Simulation summary

[PBEsol] ordered Cd0.2Zn0.8Te in I-4 (remark: without LO-TO splitting): maximum zone-center phonon frequency (no LO-TO splitting) = 182 1/cm